{"compound": "CaZrSb", "space_group": "P4/nmm, tetragonal", "method": "HSE06 with spin-orbit coupling", "computed band gap E_g [eV]": 0.00}